DFT results

Formula, Space group, Case, Theory, Remark, Result
NbSr2N3, No. 15, hydrogen interstitial, r2SCAN with HSE06 band edges, -, transition level above valence band (+1/-1) 2.26 eV; transition level below conduction band (+1/-1) 1.10 eV
GeSeS, No. 14, hydrogen interstitial, r2SCAN+rVV10 with HSE06 band edges, further charges may be stable, transition level above valence band (+1/-1) 1.75 eV; transition level below conduction band (+1/-1) 0.86 eV
monoclinic HfO2, P21/c, "S on O's site, site 4e at 0.43 0.17 0.66", DD-RSH-CAM, further charges may be stable, transition level above valence band (+4/+2) 2.26 eV; transition level below conduction band (+4/+2) 4.60 eV; transition level above valence band (+2/0) 2.79 eV; transition level below conduction band (+2/0) 4.08 eV; transition level above valence band (0/-2) 6.26 eV; transition level below conduction band (0/-2) 0.60 eV
beta-silicon nitride, -, defect pair of substitutional boron on the silicon site and a nitrogen vacancy, PBE0, B_Si–v_N(-2) has rearranged away from the named sites, transition level above valence band (0/-2) 5.07 eV